{"formula": "CoCl2 adsorbed on Co(0001)", "xc": "rev-vdW-DF2", "shortest bond between an Co atom of the adsorbate and an Co atom of the surface [angstrom]": 2.26, "d_min(Cl–Co), adsorbate Cl to surface Co [angstrom]": 2.31, "longest intra-adsorbate Co-Cl bond length [angstrom]": 2.18}